Calculated properties

BiSb3Se4Te2, Br-on-Te substitution (next to 1 Bi and 5 Sb) in a sheet, on 1 of 4 sublattice sites by PBEsol (remark: doubtful) => total spin magnetic moment of the cell 0.311 μB, largest on-site spin moment 0.026 μB
MgCoCuO3 (space group Pmn21) by PBEsol (remark: doubtful) => formation energy -1.26 eV per atom
Mg2ScSn3 (space group Cmmm), (100) facet, 4.5 Å thick film by HSE06 (remark: doubtful: it includes the strain energy of another functional's geometry) => γ_surf 0.75 J/m²
Au4Ge3Sr2Zn (space group P-4m2), neutral Au vacancy (site 3 of 3), simulation box of 30 atoms by r2SCAN => avg. 1NN radial relaxation around the defect (+ outward, − inward) -0.263 Å, largest host-atom relaxation distance 0.473 Å
ScSb3Se4Te2 (space group Pm) by HSE06+D3 => average nearest-neighbor distance around Te (CN = 3) 2.928 Å
La9Co2Sn3 (space group P-3m1), neutral La vacancy (13-fold site), 28-atom cell by r2SCAN (remark: doubtful: the result may have an error that comes from the set-up or the analysis) => avg. 1NN radial relaxation around the defect (+ outward, − inward) 0.091 Å
SnSi3C (space group Imm2) by r2SCAN => formation energy 0.37 eV per atom
MoO2, slab model of the (111) surface, thickness of about 8 Å, with substitution of the outermost O by S by r2SCAN (remark: doubtful: the cell isn't fully relaxed) => valence band maximum below the vacuum level 5.49 eV
ordered Hf0.5Zr0.5TaSe4 (space group Cm), Br-on-Se substitution (site 6 of 8), on 1 of 16 sublattice sites by rVV10 => N(E) within ~0.4 eV of E_F 0.423 states/eV per atom
CrIn2MnO6 (space group P1), neutral O vacancy (site 1 of 6), 30-site supercell, all Δμ = 0 relative to the elemental phases by optB88-vdW (remark: doubtful: it includes the strain energy of another functional's geometry) => ΔE_f 4.47 eV
NbSn2 (space group I4/mcm), (101) facet, 10.8 Å thick film by LDA => N(E) within ~0.2 eV of E_F 0.678 states/eV per atom
CO2Zr6 (space group P-31m) by r2SCAN => N(E) within ~0.4 eV of E_F 0.766 states/eV per atom, polycrystalline shear modulus in the Voigt-Reuss-Hill approximation 70.69 GPa, Young's modulus (Voigt–Reuss–Hill average) 185.7 GPa, elastic constant C11 276.5 GPa, elastic constant C12 117.9 GPa, elastic constant C13 104.8 GPa
Cu2Se4SnZn (space group C2) by PBEsol => lattice constant a 8.017 Å, cell length b 11.31 Å, unit-cell parameter c 5.669 Å, calculated density 5.727 g/cc, nearest-neighbor distance averaged over all atoms 2.421 Å, average nearest-neighbor distance around Sn (CN = 4) 2.591 Å; vs experiment: Cu2Se4SnZn (I-4): density 5.67 g/cm³
AlPd5Zn2 (space group I4/mmm) by HSE06 => computed E_gap 0.00 eV
As4La3ScTe4 (space group Pm) by HSE06 => atomic volume 26.8 A^3/atom
Sn4Sb2TeSe (space group Fmm2), neutral Sb vacancy, 32-atom cell, from the pure elements by r2SCAN => ΔE_f 0.65 eV
C3Si4Sn3 (space group P1), Ge-on-C substitution (site 3 of 3), on 1 of 9 sublattice sites by AM05 (remark: doubtful: it includes the strain energy of another functional's geometry) => substitutional energy -0.20 eV
Ni3Pd (space group R-3m) by PBEsol => lattice constant a 2.565 Å, unit-cell parameter c 24.50 Å, calculated density 10.09 g/cc, nearest-neighbor distance averaged over all atoms 2.462 Å, minimum distance between any two atoms 2.428 Å
O7Sr2V2, slab model of the (110) surface, ca. 12 Å thick, in the ordered crystal's own setting by HSE06 => computed E_gap 5.00 eV
BeNaP (space group P-6m2), (11-20) facet, 3.7 Å thick film by PBEsol => computed smallest valence-to-conduction band gap at the same k-point 1.055 eV
Ba4O9Ta2 (space group P63/m), Ag-on-Ta substitution, on 1 of 4 sublattice sites by HISS => computed electronic gap between occupied and empty levels 3.662 eV
IrNiY2 (space group Fm-3m), neutral Ir vacancy, simulation box of 32 atoms by r2SCAN => N(E) within ~0.4 eV of E_F 0.539 states/eV per atom
CoMoRu2 (space group P-6m2) by HSE06 => N(E) within ~0.2 eV of E_F 0.730 states/eV per atom, degree of spin polarisation around E_F -39.87 %
Ni5Si (space group Pmmn), (001) facet, 9.8 Å thick film by r2SCAN => γ_surf 2.53 J/m²
CuIrSc2 (space group P4/mmm), neutral Cu vacancy, simulation box of 32 atoms by r2SCAN => N(E) within ~0.4 eV of E_F 0.567 states/eV per atom
AgCu2LiO4 (space group Pmm2) by OFR2 => N(E) within ~0.4 eV of E_F 0.411 states/eV per atom
WSn3S5Se3 (space group Cm) by HSE06 => N(E) within ~0.4 eV of E_F 0.327 states/eV per atom
YGe (space group I41/amd), (001) surface, 10.6 Å film by LDA (remark: doubtful: it includes the strain energy of another functional's geometry) => γ_surf 1.11 J/m²
L12 CrPt3 by PBEsol+DMFT => maximum long-time d-shell magnetic moment in the paramagnetic phase 3.365 μB, largest instantaneous d-shell magnetic moment 3.645 μB
Sc2Ga8Al (space group P4/mmm), neutral Al vacancy, 44-atom cell by r2SCAN => avg. 1NN radial relaxation around the defect (+ outward, − inward) -0.171 Å, largest host-atom relaxation distance 0.190 Å
AuKPRb (space group Amm2) by HISS => computed largest gap near E_F 1.563 eV, computed electronic gap between occupied and empty levels 1.563 eV
Cs2RbI3Br6 (space group C2/m) by PET-OMat-S (machine-learned potential) => polycrystalline transverse sound velocity 0.893 km s⁻¹, elastic-constant Debye temperature T_D 84.75 K